- 4H-SiC (P63mc), Au on Si's site, 4H polytype, charge -1, spin 1, on the hexagonal site of Si, about Cs symmetry, nucleus: Au with 4 C at 2.13 to 2.14 Å, part of the defect and with the most spin: DD-PBE0 on HSE06 geometries (remark: transition-metal guests' couplings missed their lab check; the ground state is unsure; the orbital term is left out, and may be large) isotropic ¹⁹⁷Au hyperfine coupling a -56.9 MHz, axial ¹⁹⁷Au hyperfine coupling b (A∥ = a + 2b) -11.0 MHz
- monoclinic ZrO2 (P21/c), gold on the zirconium site (AuZr), charge -2, spin 1/2, about C1 symmetry, nucleus: Au with 4 O at 2.06 to 2.22 Å, part of the defect and with the most spin: HSE06 (remark: transition-metal guests' couplings missed their lab check; the orbital term is left out, and may be large) isotropic ¹⁹⁷Au hyperfine coupling a -198 MHz, axial ¹⁹⁷Au hyperfine coupling b (A∥ = a + 2b) -25.5 MHz